Computed values

orthorhombic La2Cu2O5 (space group Cmcm, no. 63) | r2SCAN+U+rVV10 | G 61 GPa | E 160 GPa
La4Ni2GaSi3BrF (space group R3m) | r2SCAN+rVV10 | G 31 GPa | E 81 GPa
tetragonal GeV2O7 (space group P-42_1m, no. 113) | r2SCAN meta-GGA | G 23 GPa | E 59 GPa
orthorhombic LuCoGa (space group Pnma, no. 62) | r2SCAN meta-GGA | G 49 GPa | E 125 GPa
trigonal NaCuNb2S4 (space group P3m1, no. 156) | r2SCAN meta-GGA | G 53 GPa | E 134 GPa
monoclinic Zn2PtO4 (space group P2/c, no. 13) | r2SCAN meta-GGA | G 58 GPa | E 156 GPa
triclinic Cs3Mo3(PO4)(SO4)5 (space group P1, no. 1) | r2SCAN+U | G 19 GPa | E 47 GPa
AgSbO3 (space group Fd-3m) | r2SCAN meta-GGA | G 75 GPa | E 192 GPa